Simulation summary

| compound | space group | system | method | remark | density of states within about 0.2 eV of the Fermi level [states/eV per atom] |
|---|---|---|---|---|---|
| monoclinic CuAl5 | P2/m, #10 | (001) facet, 6.7 Å film | PBE | - | 0.532 |
| ZrWC2 | P-6m2 | - | LDA | - | 0.178 |
| tetragonal PtCuAl4 | I422, #97 | (100) facet, 6.1 Å film | PBE | doubtful | 0.520 |
| trigonal CrMoCN | P3m1, #156 | (11-20) facet, 8.4 Å film | vdW-DF-cx | doubtful | 0.525 |